First-principles data

| Formula | Space group | System | Method | Λ_median of heat-carrying phonons [nm] | Median group velocity vg of the heat carriers [km s⁻¹] | Median lifetime of heat-carrying phonons [ps] |
|---|---|---|---|---|---|---|
| Al2 La4 O9 | P2_1/c | at 600 K | r2SCAN | 16 | 2.8 | 5.2 |